Al2NiPt [No. 119], Zn replacing Pt (Zn_Pt), 1 in every 9 substituted by r²SCAN+rVV10 => average DOS within approximately ±0.4 eV of the Fermi level 0.219 states/eV per atom